Calculated properties

Compound & Symmetry & Functional & Remark & Energy of mixing from PbBi2Te4 and PbBi2Se4 in the R-3m structure [meV/atom] \\
\hline
PbBi$_2$Te$_2$Se$_2$ & P2/m & DFT-LDA & doubtful: it includes the strain energy of another functional's geometry & 22.30 \\